Computed values

Formula, Symmetry, System, Functional, Remark, Result
double perovskite Sr₂DyNbO₆, -, Mg substituting for Dy (Mg_{Dy}), r2SCAN with HSE06 band edges, 4f levels left out, (+1/+2) CTL above the VBM 0.99 eV; (+1/+2) CTL below the CBM 3.88 eV; (0/+1) CTL above the VBM 1.00 eV; (0/+1) CTL below the CBM 3.88 eV; (−1/0) CTL above the VBM 1.08 eV; (−1/0) CTL below the CBM 3.79 eV
Ca₂Bi₂Se₅, P-3m1, Li substituting for Ca (Li_{Ca}), HSE, -, (−1/0) CTL above the VBM 0.01 eV; (−1/0) CTL below the CBM 1.43 eV
Nb₂NiSe₂S₄, C2/m, -, r2SCAN+rVV10, -, layer height h from lowest to highest nucleus 3.89 Å; basal spacing of the crystal 6.14 Å; nearest atom-pair distance across the interlayer gap 3.51 Å
Pb₂MgI₆, C2/m, -, r2SCAN+rVV10, -, ionization potential of the 2D sheet 6.37 eV; E_vac − E_CBM (monolayer) 3.32 eV; layer height h from lowest to highest nucleus 3.92 Å; relaxation strain of the exfoliated layer 0.0 %; basal spacing of the crystal 7.06 Å; nearest atom-pair distance across the interlayer gap 4.15 Å